DFT (PBEsol) predicts that trigonal AlSrGeH (No. 156) has a volume of 18.8 Å³ per atom.